DFT results

With r2SCAN+rVV10, we obtain for monoclinic Bi2La6Te3S (space group C2/m) a S 3p projected DOS at the Fermi level (states/eV per S atom) of 0.026.
With r2SCAN+U, we obtain for CeUVO6 (space group P-31c) an E_VBM − E_VBM(opposite spin) of 2.36 eV and an opposite-spin conduction band edge above the CBM of 0.16 eV.
With DFT (r2SCAN), we obtain for BaIrZn2Al (space group P4/mmm) a Fermi-level density of states g(E_F) in the presence of SOC of 0.25 per eV per atom.
With r2SCAN+rVV10, we obtain for rhombohedral PaSc2LiSe6 (space group R3) an E_above_hull of 67 meV per atom, a cohesive energy of 5.00 eV per atom, a crystal density of 5.30 g/cm3 and a formation energy per atom including spin-orbit coupling of -1.693 eV per atom.